Calculated properties

Q: What does GGA-PBE give for Ti2AlB2 in No. 187?
A: The mass density is 3.96 g/cm^3, the atomization energy per atom is 6.09 eV per atom and the density of states at the Fermi energy is 0.33 per eV per atom.

Task: estimate the r²SCAN result for NaCdVO4 in No. 63.
Answer: theoretical smallest valence-to-conduction band separation at the same k-point 3.56 eV

Task: estimate the PBE+U result for Rb3NiPd2F9 in No. 164.
Answer: V/N 16 Å3/atom

Task: estimate the r²SCAN result for LiLaMn2O6 in Pmc21.
Answer: theoretical Eg 1.2 eV

Q: What does r²SCAN give for SrPbFe4O8 in P31m?
A: The theoretical Eg is 2.1 eV.

Q: What does r²SCAN give for Co3Pt in No. 194?
A: The E_f is -0.1 eV per atom.

Q: What does r²SCAN give for LiCo2RhO6 in R3?
A: The mass density is 6.00 g/cm^3, the energy above the lowest-energy combination of other phases is 101 meV atom⁻¹, the atomization energy per atom is 4.60 eV per atom and the density of states at the Fermi energy is 0.26 per eV per atom.

Measurements on BiCuS2 (emplectite, Pnma) find a density of 6.38 g/cm³ (298 K, specific gravity).
Q: What does r²SCAN+rVV10 give for BiCuS2 in Cmc21?
A: The mass density is 6.38 g/cm^3, the energy above the lowest-energy combination of other phases is 20 meV atom⁻¹ and the atomization energy per atom is 3.56 eV per atom.

Q: What does DD-r²SCANH with spin-orbit coupling give for Cu5ScS4 in P-42m?
A: The Eg^dir − Eg (DD-r2SCANH) is 0.00 eV.

Task: estimate the the free ion's multiplets result for EuScO3 in No. 148.
Answer: μ_eff (free f ion, 300 K) 3.1 μB

Q: What does r²SCAN+rVV10 give for Cs2Cu2HfTe4 in No. 21?
A: The total magnetic moment per atom is 0.0 μB/atom.

Task: estimate the r²SCAN result for BaGaSnH in P3m1.
Answer: total magnetic moment per atom 0.0 μB/atom